## Co2Si2Zr(100) [I4/mmm], 7.4 Å thin film
PET-OMat-S (machine-learned potential) results
γ_surf: 2.42 J/m²

## tetragonal AgO(001), 11.5 Å thin film
GGA-PBEsol results
ionization potential: 5.90 eV

## Hf4S5Se3 [Cm], sheet, 2 layers
MACE-MPA-0+D3(BJ) (machine-learned potential) results
cleaving energy: 0.43 J/m²

## Ga2Ge2ScZr [Amm2]
r²SCAN results
near-Fermi-level density of states (DOS, window half-width ≈ 0.4 eV): 0.404 states/eV per atom

## chalcopyrite AgGaS2 [I-42d], (110) surface, 4.0 Å film
GGA-PBEsol results
CBM depth below vacuum: 3.86 eV

## Rh2O3 [R-3c], (0001) surface, 4.7 Å film
r2SCAN+D3(BJ) results
WF: 5.17 eV

## LiNaO6Ta2 [R3], neutral sodium-on-lithium antisite (Na_Li), 40-atom supercell
GGA-PBE results
mean radial shift ⟨Δr⟩ of the defect's first neighbours (negative if inward): 0.071 angstrom
largest host-atom relaxation distance: 0.122 angstrom

## NbO5Ta [Pm], with +1% equibiaxial strain parallel to (001) in the ordered crystal's frame
GGA-PBE results
calculated maximum bandgap in the neighbourhood of the Fermi energy: 1.589 eV
calculated gap between the highest occupied and lowest unoccupied levels: 1.589 eV

## CrMo2(110) [I4/mmm], 8.7 Å thin film
GGA-PBE results
remark: doubtful
average nearest-neighbor distance: 2.538 angstrom
film thickness t from the outermost nuclear positions: 6.445 angstrom
shortest interatomic contact: 2.479 angstrom

## C4PdPtRb4 [C2/m]
GGA-PBEsol results
volume per atom: 25.8 Å3/atom

## D022 Al3Zr(100), 5.9 Å thin film
GGA-PBEsol results
WF: 4.18 eV
expt.: Al3Zr (phase not stated): work function = 3.31 eV (1400 K, approximate)

## CoF4Mn(100) [Cmmm], 6.7 Å thin film
r²SCAN results
remark: not the ground state
maximum local spin moment: 4.090 μB